DFT (PBEsol) run on CdHgTe2, (001) film, ~12 Å thick, indexed on the ordered crystal's axes, outermost Te replaced by Se finished: E_vac − E_CBM = 4.3 eV
r2SCAN meta-GGA run on Ni2AuAgSn4(010) surface [C2/m], 4.1-Å-thick slab finished: surface energy per unit area = 0.9 J m⁻²